crystal & space group & system & functional & remark & result \\
\hline
InGaZnO$_4$ in the amorphous state & - & Ga atom (bonded to 4 O; 2.83 Å from the defect) at interstitial H (charge -1; as H on metal; nearest metals Ga at 1.6 Å, Zn at 2.0 Å, Ga at 2.8 Å, In at 3.0 Å and Ga at 3.3 Å) & r2SCAN meta-GGA & such values missed their lab check; a learned potential made the glass; usually not the lowest form at this charge; includes a lasting rearrangement of the glass & quadrupole interaction constant C_Q of the ⁷¹Ga nucleus -17.2 MHz; EFG asymmetry parameter η 0.23 \\
amorphous oxide with a metal composition of In:Ga:Zn = 2:1:1 & - & Zn atom (bonded to 4 O; 3.05 Å from the defect) (the higher in coupling of 2 such) at an O vacancy holding two H (charge 0; as two H on metals; the missing O was bonded to 2 Ga and 1 Zn; nearest metals Ga at 1.9 Å, Zn at 1.9 Å, Ga at 2.2 Å, Ga at 2.8 Å and In at 3.6 Å) & r2SCAN meta-GGA & such values missed their lab check; a learned potential made the glass; includes a lasting rearrangement of the glass & C_Q(⁶⁷Zn) 22.4 MHz; EFG asymmetry parameter η 0.25 \\
adsorbed AlH$_2$(N(CH$_3$)$_3$) on CoAl(110) with Al/Co termination & - & - & rev-vdW-DF2 & - & sum of net atomic Bader charges over the adsorbate 0.69 e; adsorbate-induced work function change, one adsorbate per 0.91 nm² -2.67 eV; highest harmonic wavenumber of the adsorbate 3045 1/cm \\
amorphous SiO$_2$ surface at a coverage of 4.1 Si-CH$_3$ groups per nm² & - & O atom (in a molecule with no bond to the surface; bonded to S; one of 2 alike) of intact adsorbed MeSO3H, coverage 0.69 per nm² & PBEsol ΔSCF on r2SCAN+rVV10 geometries & not checked against measurements; one small patch, and a learned potential made the glass & O 1s binding energy shift relative to O bonded to S in gas-phase methanesulfonic acid -1.76 eV \\
Ge dangling bond (backed by two Ge and one O) with added OH near the interface of HfO2 on Ge(001) & - & 0.3 Å into the Ge from interface 2, the lower (001) face of Ge against HfO2 & r2SCAN meta-GGA & one site in one model; the site was built around H, so may be tight; a lower structure may be missing; the passivant also bonds to other atoms; includes a wider rearrangement of the stack; not checked against measurements & energy released on binding a free OH radical (positive if bound), charge 0 throughout 4.06 eV; binding energy (positive if bound) relative to a free OH radical (Fermi level at the VBM of Ge) 3.90 eV; binding energy (positive if bound) relative to a free OH radical (Fermi level at mid-gap of Ge) 3.77 eV; binding energy (positive if bound) relative to a free OH radical (Fermi level at the CBM of Ge) 3.64 eV \\
an isolated pair of neutral S and Os atoms & - & lowest electronic state found, relative to the separate atoms & scalar-relativistic ωB97M-V & not checked against measurements; lacks spin-orbit coupling, which matters here & E$_{int}$ at R = 1.6 Å 2.065 eV; E$_{int}$ at R = 1.8 Å -2.518 eV; E$_{int}$ at R = 2 Å -3.655 eV \\
the reaction Mo((CH3)3CN)* → Mo* + (CH3)3CN* on Mo(110) & - & - & optB88-vdW//rev-vdW-DF2 & this method puts whole depositions too far uphill; a bond is so stretched that an adsorbate may be little more than its pieces; a ligand is bound by another atom than usual & reaction energy for separately adsorbed reactants and products -0.13 eV \\
Si-doped polar orthorhombic (Pca2_1) Hf$_{0.5}$Zr$_{0.5}$O$_2$ with Si on 6.25% of the cation sites and uncompensated vacancies on 3.12% of the O sites & - & stress-free, one quasi-random Hf15Zr15Si2O62 cell & r2SCAN+rVV10 & the polar phase is strongly distorted & effective CN of O 3.1; average bond length of O 2.094 Å \\
an O dangling bond (backed by one Si) with added H near the interface of SiO2 on Si0.75Ge0.25(001) strained to Si & - & 5.4 Å into the amorphous SiO2 from interface 1 & HSE06 hybrid DFT & one site in one model; shallow levels aren't counted; a lower structure may be missing & equilibrium defect charge state across the full band gap of Si$_{0.75}$Ge$_{0.25}$ 0.00 e \\
gaseous PtOF2 & - & name: difluorooxoplatinum & ωB97M-V//ωB97X-D3(BJ) & not checked against measurements & IE_v 11.65 eV; first adiabatic ionization energy 11.00 eV; electron affinity at the fixed neutral geometry 3.37 eV; adiabatic electron affinity (EA_a) 3.88 eV; vertical electron detachment energy of the anion 4.23 eV \\
AB-type thermal ALD of Ru on Ru(0001) (A = Ru(1,3-butadiene)(PhEt), B = O$_3$) & - & doses: 10 Pa for 2 s then 100 Pa for 10 s, with 5 s purges, PhEt: ethylbenzene & a mean-field microkinetic model on r2SCAN+rVV10//rev-vdW-DF2 (worse than guessing on published processes) & this model missed its lab check; the precursor already loosens a ligand as it lands; the model has no sink for the precursor's carbon, so any that stays limits growth; no sign that the precursor is stable & maximum deposition temperature within the ALD window, scanned from 50 to 400 °C 400 °C \\
cyclo[CH(SiCl$_3$)CHCHCHCH] adsorbate on Ni-terminated Ni$_2$Si(100) in the δ phase (setting with b < a < c) & - & - & rev-vdW-DF2 & this method missed its lab check on binding energies & Gibbs free energy change on adsorption (harmonic) at 200 °C and 10 Pa -0.73 eV; Gibbs free energy change on adsorption (harmonic) at 300 °C and 10 Pa -0.43 eV; Gibbs free energy change on adsorption (harmonic) at 400 °C and 10 Pa -0.13 eV \\
O-deficient, Al-doped monoclinic Hf$_{0.5}$Zr$_{0.5}$O$_2$ (P21/c), 6.25% of cation sites holding Al and 1.56% of O sites empty for charge neutrality & - & clamped to the polar phase's (001) plane at -2% biaxial strain, in its own lowest orientation, one quasi-random Hf15Zr15Al2O63 cell & r2SCAN+rVV10 & - & effective CN of O 3.3; average bond length of O 2.098 Å \\
amorphous Si$_3$N$_4$ surface with 4.3 NH$_2$ nm⁻² and 4.3 NH nm⁻² & - & reaction N-H* + RuCp2 → N-Ru(C5H5)* + CpH (RuCp2 = bis(cyclopentadienyl)ruthenium) at a full inhibitor layer of acetic acid (bound by AcOH + NH2* → C2H3O2* + NH3; 4.3 per nm²), 1.16 nm² cell, gas at 10 Pa & transition-state theory on rev-vdW-DF2//r2SCAN+rVV10 & not checked against measurements; its edge-sharing tetrahedra may be unusually reactive; one patch of a glass that a learned potential made; the slab has a lower form; with estimated vibrations & log10 of the net rate per site in s⁻¹ at 150 °C, ignoring competing reactions -32.6; log10 of the net rate per site in s⁻¹ at 250 °C, ignoring competing reactions -26.5; log10 of the net rate per site in s⁻¹ at 350 °C, ignoring competing reactions -22.3 \\
molecular O$_2$ at an interstitial site in a-In-Zn-O (In:Zn atomic ratio 1:1) & - & at a site beside a void where it rests at charge 0 as a triplet O2 molecule, with O bonded to no metal, and O bonded to no metal & HSE06 hybrid DFT & a learned potential made the glass; not checked against measurements, and a related check on crystals missed; one site in one model & transition level ε(0/2-) measured down from the CBM 0.22 eV; transition level ε(0/-) measured down from the CBM 0.46 eV; transition level ε(-/2-) measured down from the CBM -0.02 eV \\
the aqueous cleavage of the Ge-Si bond of Ge(SiH3)F2-SiH3 (a cluster model of SiGe) by OH⁻ & - & 3 further explicit waters, etchant at 1 mol/L, associative path & ωB97M-V/C-PCM//B3LYP-D4 & this method missed its lab check; ωB97M-V's barriers for Ge and SiGe are far above those from measured etch rates & ΔG‡ at 25 °C (maximum rise in G from the reactants or any prior minimum) 117.9 kJ/mol; per-bond log10 TST rate (rate in s⁻¹) for 1 M etchant at T = 25 °C -7.9 \\
adsorbed NF$_3$ on hydroxylated bixbyite-type Y$_2$O$_3$(111), 3.1 bridging OH/nm² & - & coverage 0.52 per nm², intact & r2SCAN+rVV10 & at best metastable, as a reacted form is lower in r2SCAN+rVV10 & substrate deformation energy E$_{def}$,sub 0.01 eV; ΔE$_{def}$ of the adsorbate 0.00 eV; adsorbate-surface interaction energy E$_{int}$ at the adsorbed geometry -0.46 eV; adsorption energy contribution from nonlocal vdW correlation -0.21 eV; ΔZPVE upon adsorption 0.02 eV; highest harmonic vibrational frequency of the adsorbate 1035 1/cm \\
gaseous ZnMe2(PMe3) & - & name: dimethyl(trimethylphosphine)zinc & ωB97M-V//ωB97X-D3(BJ) & not checked against measurements & IE_v 8.24 eV; first adiabatic ionization energy 7.23 eV \\
monoclinic hafnium oxide & P2$_1$/c & H$_{\mathrm{i}}$-C$_{\mathrm{O}}$ associate, charge +1, on the O site with 3 Hf at 2.04 to 2.14 Å, atom: C with 1 H at 1.09 Å, 1 O at 1.53 Å and 3 Hf at 2.18 to 2.84 Å, part of the defect & r2SCAN ΔSCF & such values missed their lab check & ΔE$_B$(C 1s) relative to C_i (q = +4) -8.52 eV; initial-state term of ΔE$_B$(C 1s) (reference: interstitial C, defect charge +4) -7.64 eV; final-state relaxation contribution to the C 1s BE shift (reference: C interstitial at charge +4) -0.88 eV \\
β-Ga2O3 & C2/m & Zr on Ga's site, charge +1, on the Ga site with 6 O at 1.94 to 2.07 Å & r2SCAN meta-GGA & such values missed their lab check, which had only other elements & initial-state Ga 2p BE shift vs. the perfect crystal (avg. of 2 atoms, 3.1 Å from defect center) 0.47 eV; initial-state Ga 2p BE shift vs. the perfect crystal (avg. of 2 atoms, 3.2 Å from defect center) 0.40 eV; initial-state Ga 2p BE shift vs. the perfect crystal (avg. of 2 atoms, 3.3 Å from defect center) 0.50 eV; gallium 2p initial-state core-level shift (CLS) in binding energy with respect to the pristine crystal, for the one atom with the lower value among 2 inequivalent types 3.4 Å from the center of the defect 0.35 eV; initial-state ΔE$_B$(Ga 2p) w.r.t. perfect crystal (one atom at r = 3.4 Å from defect center, higher-valued of 2 site types at this r) 0.42 eV \\
Ti-doped ZnO (P63mc, 2.78% of Zn sites substituted, 1.2×10²¹ cm⁻³) & - & periodic array of neutral dopants, at the undoped r2SCAN lattice, no spin-orbit coupling & LAK on r2SCAN geometries & the same calculation in HSE06 missed its lab check & electron optical mass parallel to c for the rigid-band host at equal carrier concentration 0.549 m_e; basal-plane (⊥ c) electron conductivity mass of the pristine host under equivalent rigid-band n-type doping 0.567 m_e \\
a-InZnO (In:Zn = 5:1) & - & Zn atom (bonded to 4 O at 1.92 to 1.97 Å), defect-free, quenched sample 2 & r2SCAN with semicore states & such values missed their lab check; a learned potential made the glass & C_Q(⁶⁷Zn) -17.0 MHz \\
bare Co(0001) surface & - & reaction Ru(tmm)(CO)3 → Ru(tmm)(CO)2* + CO* (Ru(tmm)(CO)3 = tricarbonyl(trimethylenemethane)ruthenium), 0.84 nm² cell, gas at 10 Pa & transition-state theory on r2SCAN+rVV10 & this method missed its lab check on sticking probabilities; the adsorbed molecule has a nearly broken bond; the product can fall back, so it assumes a further step that takes 1 s & log10 of the net rate per site in s⁻¹ at 150 °C, ignoring competing reactions 1.8; log10 of the net rate per site in s⁻¹ at 250 °C, ignoring competing reactions 1.3; log10 of the net rate per site in s⁻¹ at 350 °C, ignoring competing reactions 1.0; log10 of the net rate per site in s⁻¹ at 450 °C, ignoring competing reactions 0.7 \\
bare Cu(111) & - & O atom (in Cl3MoO; bonded to Mo, and to Cu of the surface) of reacted MoOCl4 (split into Cl3MoO (on Cu) and Cl (on Cu)), coverage 1.14 per nm² & r2SCAN ΔSCF on r2SCAN+rVV10 geometries & not checked against measurements; other products may be lower & O 1s core-level shift (CLS) from O bound to Mo in gas-phase MoOCl$_4$ after conversion to the vacuum scale by adding the adsorbate-free surface's work function -3.66 eV; O 1s CLS in the initial-state approximation, relative to O bonded to Mo in gas-phase MoOCl$_4$, after addition of the adsorbate-free slab's work function -1.11 eV; final-state effect on the O 1s core-electron binding energy shift from O bonded to Mo in gaseous MoOCl$_4$, with energy scales aligned by adding the adsorbate-free surface's work function -2.55 eV \\